Simulation summary

Within DFT-r2SCAN, Sc2TcO5 (C2/c, monoclinic) is found to have a stabilization energy of the best altermagnetic state over the best non-altermagnetic state of -1.5 meV per magnetic atom.
Cu2PtMoO6 (C2, monoclinic) (NSP calculation) was studied in DFT-r2SCAN, where its calculated minimum direct band gap equals 1.44 eV.